InNiGe (indium nickel germanide) [#216], (110) slab, 8.4 Å film by DFT-HSE06 → theoretical band gap Eg 0.00 eV
alpha-Fe2O3, (11-20) slab, 9.4 Å film by HSEsol → theoretical band gap Eg 0.44 eV [lab value: bulk Fe2O3 (α, R-3c): band gap 2.2 eV (pure)]
Ti-Nb-Ir compound Ti5NbIr6 [#71], (010) slab, 10.5 Å film by DFT-HSE06 → theoretical band gap Eg 0.00 eV
AuAgSb (gold silver antimonide) [#216], (110) slab, 13.6 Å film by DFT-HSE06 → theoretical band gap Eg 0.00 eV